First-principles data

| Compound | Symmetry | Case | Method | Calculated bandgap energy [eV] | observed |
|---|---|---|---|---|---|
| RhBaSi3 | I4mm, #107 | - | HISS+SOC | 0.00 | - |
| PdSrH4 | Immm, #71 | - | HSE06 | 2.34 | - |
| rhombohedral Ir3Te8 | - | - | HSE12s | 0.00 | - |
| α-CdP2 | - | (001)-plane biaxial strain: -1.2% | optB86b-vdW | 1.39 | unstrained CdP2 (phase not stated): band gap = 1.93 eV (approximate) |